DFT results

At the r2SCAN+D3(BJ) level, a neutral Sc interstitial in ScHf3Te8 (C2/m) (24-atom cell) shows a density of states within about 0.4 eV of the Fermi level of 0.234 states/eV per atom. At the vdW-DF3-opt2 level, the point defect P<sub>O</sub> in Zr<sub>4</sub>C<sub>3</sub>O (Cmmm, orthorhombic) (1 in 4) shows a density of states within about 0.4 eV of the Fermi level of 0.261 states/eV per atom. According to r2SCAN+rVV10, TaSn<sub>2</sub>S<sub>4</sub>Se<sub>2</sub> (P-3m1, trigonal) has a density of states within about 0.4 eV of the Fermi level of 0.226 states/eV per atom. According to HSE12, the neutral point defect Sn<sub>As</sub> (site 1 of 2) in Sn<sub>2</sub>AsTe (P-3m1, trigonal) (36-atom cell) has a density of states within about 0.4 eV of the Fermi level of 0.341 states/eV per atom. At the DFT (PBEsol) level, the neutral point defect N<sub>i</sub> in BaPd<sub>2</sub>Bi<sub>3</sub> (R-3m, rhombohedral) (24-atom cell) shows a density of states within about 0.4 eV of the Fermi level of 0.460 states/eV per atom. At the DFT (PBEsol) level, the point defect Ag<sub>Ti</sub> (site 2 of 3) in Ti<sub>3</sub>TaAl<sub>2</sub>C<sub>2</sub> (P3m1, trigonal) (1 in 12) shows a density of states within about 0.4 eV of the Fermi level of 0.500 states/eV per atom. At the DFT (LDA) level, FeB<sub>4</sub> (Pnnm, orthorhombic) shows a density of states within about 0.4 eV of the Fermi level of 0.362 states/eV per atom. At the DFT (r2SCAN) level, Se substituting for Bi in a sheet of CuZnBi (1 in 8) (remark: doubtful) shows a density of states within about 0.4 eV of the Fermi level of 0.239 states/eV per atom. At the DFT (PBEsol) level, the point defect Cd<sub>Pd</sub> in LaPd<sub>2</sub>Ge (Pnma, orthorhombic) (1 in 16) shows a density of states within about 0.4 eV of the Fermi level of 0.454 states/eV per atom. According to DFT (r2SCAN), the point defect As<sub>O</sub> (site 2 of 6) in Sc<sub>3</sub>ZrO<sub>6</sub> (P2<sub>1</sub>/m, monoclinic) (1 in 24) has a density of states within about 0.4 eV of the Fermi level of 0.092 states/eV per atom. According to hybrid DFT (HSE06), In<sub>4</sub>AlGaAs<sub>4</sub>Sb<sub>2</sub> (C2/m, monoclinic) has a density of states within about 0.4 eV of the Fermi level of 0.362 states/eV per atom. According to HISS, the point defect Mo<sub>W</sub> in orthorhombic W<sub>2</sub>C (1 in 16) has a density of states within about 0.4 eV of the Fermi level of 0.380 states/eV per atom. At the DFT (PBEsol) level, the point defect Ge<sub>Si</sub> in Sc<sub>2</sub>Co<sub>3</sub>Si (P6<sub>3</sub>/mmc, hexagonal) (1 in 6) shows a density of states within about 0.4 eV of the Fermi level of 0.994 states/eV per atom. According to DFT (r2SCAN), Ru<sub>4</sub>AlGe<sub>5</sub> (Amm2, orthorhombic) has a density of states within about 0.4 eV of the Fermi level of 0.416 states/eV per atom, a spin polarisation near the Fermi level of 35.76 % and a largest spin moment on one atom of 0.633 μB. According to DFT (PBEsol), SrNi<sub>12</sub>B<sub>6</sub> (R-3m, rhombohedral) has a density of states within about 0.4 eV of the Fermi level of 0.507 states/eV per atom. At the DFT (PBEsol) level, the point defect Hg<sub>Al</sub> (5-fold site) in Ca<sub>2</sub>Au<sub>4</sub>AgAl<sub>3</sub> (C222, orthorhombic) (1 in 9) shows a density of states within about 0.4 eV of the Fermi level of 0.415 states/eV per atom. At the vdW-DF-cx level, YScIr (P31m, trigonal) shows a density of states within about 0.4 eV of the Fermi level of 1.021 states/eV per atom. At the GAM level, the neutral point defect Zn<sub>Cu</sub> (site 3 of 4) in Cu<sub>9</sub>ZnGa<sub>2</sub> (P4/mmm, tetragonal) (48-atom cell) shows a density of states within about 0.4 eV of the Fermi level of 0.266 states/eV per atom. According to hybrid DFT (HSE06), the neutral point defect V<sub>Nb</sub> (site 4 of 5) in Nb<sub>5</sub>WC<sub>2</sub>N<sub>4</sub> (P3m1, trigonal) (48-atom cell) has a density of states within about 0.4 eV of the Fermi level of 0.214 states/eV per atom. According to hybrid DFT (HSE06), Nb substituting for Zr in MgZrPd (P31m) (1 in 9) has a density of states within about 0.4 eV of the Fermi level of 0.636 states/eV per atom. According to hybrid DFT (HSE06), the neutral point defect Ta<sub>Mo</sub> in TiTaMo<sub>2</sub>Co<sub>12</sub> (P-6m2, hexagonal) (48-atom cell) has a density of states within about 0.4 eV of the Fermi level of 0.433 states/eV per atom. At the DFT (PBEsol) level, the neutral point defect Ge<sub>Sn</sub> in Nb<sub>3</sub>Mo<sub>3</sub>SnGe (R3, rhombohedral) (32-atom cell) shows a density of states within about 0.4 eV of the Fermi level of 0.477 states/eV per atom. According to hybrid DFT (HSE06), the point defect Co<sub>Ni</sub> in TiNiP (Pnma, orthorhombic) (1 in 8) has a density of states within about 0.4 eV of the Fermi level of 0.414 states/eV per atom. At the DFT (r2SCAN) level, a neutral Bi vacancy in HfTiBi (Pnma) (24-atom cell) shows a density of states within about 0.4 eV of the Fermi level of 0.835 states/eV per atom.